## CuAl (C2/m, No. 12), Si_Al, Al site, Wyckoff position 4i, nearest neighbor Cu at 2.43 Å, β = 125°
r2SCAN meta-GGA results
relaxation volume in a 240-site supercell: -1.7 Å3
separation between the defect atom and its nearest Cu neighbour: 2.38 Å
off-center displacement of the Si defect atom: 0.06 Å
Q_Bader(Si), defect atom: -0.27 e

## Au (Fm3̄m, No. 225), nearest-neighbor Al_Au–v_Au pair, lowest-energy state along the hop path
DFT (PBEsol) results
remark: a rival form or path lies close; this method missed its lab check
relaxation volume ΔV_rel: -9.6 Å3

## 4H-SiC, nearest-neighbor F_C–P_C pair, most stable configuration of each charge state
HSE06 hybrid DFT results
remark: not checked against measurements
Ω_rel at q = 0: 16.9 Å3
rate of change of formation energy with (001) in-plane biaxial tensile strain at charge 0: -166 meV/%
strain sensitivity of the defect formation energy under [100] uniaxial tensile stress, signed minimum over orientations (q = 0): -175 meV/%
strain sensitivity of the defect formation energy under [100] uniaxial tensile stress, signed maximum over orientations (q = 0): 9 meV/%

## Cu (Fm-3m), Cu vacancy at the top of the slip by 1/2[1-10] on (110)
r2SCAN meta-GGA results
relaxation volume far from the fault: -3.7 Å3

## bixbyite In2O3 (Ia-3), Rh on In's site, in its lowest form at each charge
HSE06 hybrid DFT results
remark: not checked against measurements
defect relaxation volume in charge state +1 at EF = E_VBM: -6.7 Å3
relaxation volume (charge state +1, electron reservoir at the CBM): -0.8 Å3

## monoclinic ZrO₂ (P2₁/c, No. 14), Ca_Zr, most stable configuration of each charge state
DD-r2SCAN results
remark: a doubtful state; not checked against measurements
Ω_rel at q = 0: 5.2 Å3
rate of change of formation energy with (001) in-plane biaxial tensile strain at charge 0: -124 meV/%
strain coefficient of the formation energy for uniaxial stress along [100], tension positive, charge state q = 0: -44 meV/%

## zinc-blende ZnSe, Hᵢ, lowest-energy state along the hop path
HSE06 hybrid DFT results
remark: not checked against measurements
defect relaxation volume in charge state +1 at EF = E_VBM: 16.0 Å3
relaxation volume (charge state +1, electron reservoir at the CBM): 27.5 Å3

## alpha-Al2O3 (R-3c), Ga on Al's site, in its lowest form at each charge
r2SCAN meta-GGA results
remark: not checked against measurements
Ω_rel at q = 0: 2.9 Å3
rate of change of formation energy with (001) in-plane biaxial tensile strain at charge 0: -80 meV/%
strain coefficient of the formation energy for uniaxial stress along [100], tension positive, charge state q = 0: -28 meV/%

## Ni (Fm3̄m, No. 225), Ge_Ni
RPBE results
remark: this method missed its lab check
relaxation volume ΔV_rel: 2.2 Å3
rate of change of formation energy with (111) in-plane biaxial tensile strain: -35 meV/%
∂E_form/∂ε for [100] uniaxial loading with free lateral relaxation, tensile strain positive: -7 meV/%

## alpha-MoSi₂, Sn_Si
r2SCAN meta-GGA results
remark: not checked against measurements
relaxation volume ΔV_rel: 9.4 Å3
rate of change of formation energy with (001) in-plane biaxial tensile strain: -181 meV/%
∂E_form/∂ε for [100] uniaxial loading with free lateral relaxation, tensile strain positive: -69 meV/%

## cubic BAs (F4̄3m, No. 216), C_As, most stable configuration of each charge state
HSE06 hybrid DFT results
remark: not checked against measurements
defect relaxation volume in charge state -1 at EF = E_VBM: -17.0 Å3
relaxation volume (charge state -1, electron reservoir at the CBM): -15.9 Å3
dE_f/dε_∥ ((001) biaxial strain, tension positive, charge state -1, EF = E_VBM): 235 meV/%
dE_f/dε (uniaxial stress ∥ [110], tensile ε > 0, q = -1, EF = E_VBM): 116 meV/%

## rutile SnO₂ (P4₂/mnm, No. 136), nearest-neighbor N_O–v_O pair, most stable configuration of each charge state
DD-r2SCAN results
remark: not checked against measurements
defect relaxation volume in charge state +1 at EF = E_VBM: 2.9 Å3
relaxation volume (charge state +1, electron reservoir at the CBM): 11.5 Å3
dE_f/dε_∥ ((001) biaxial strain, tension positive, charge state +1, EF = E_VBM): -17 meV/%
dE_f/dε (uniaxial stress ∥ [100], tensile ε > 0, q = +1, EF = E_VBM): -3 meV/%

## HfZrO₄ (Pc, No. 7), Y_Hf, chemically ordered alloy, most stable configuration at every charge state
HSE06 hybrid DFT results
remark: not checked against measurements
defect relaxation volume in charge state -1 at EF = E_VBM: 7.2 Å3
relaxation volume (charge state -1, electron reservoir at the CBM): 5.4 Å3
dE_f/dε_∥ ((001) biaxial strain, tension positive, charge state -1, EF = E_VBM): -124 meV/%
dE_f/dε (uniaxial stress ∥ [100], tensile ε > 0, q = -1, EF = E_VBM): -13 meV/%

## MgO (Fm-3m), Fe on Mg's site, in its lowest form at each charge
DD-r2SCAN results
remark: not checked against measurements
Ω_rel at q = 0: 2.1 Å3

## alpha-Co, Ti_Co
DFT (PBEsol) results
remark: the same calculation in RPBE missed its lab check
relaxation volume ΔV_rel: 3.1 Å3
rate of change of formation energy with (001) in-plane biaxial tensile strain: -61 meV/%
∂E_form/∂ε for [100] uniaxial loading with free lateral relaxation, tensile strain positive: -18 meV/%

## delta-TiN, Heᵢ, lowest-energy state along the hop path
DFT (PBEsol) results
remark: not checked against measurements
relaxation volume ΔV_rel: 5.6 Å3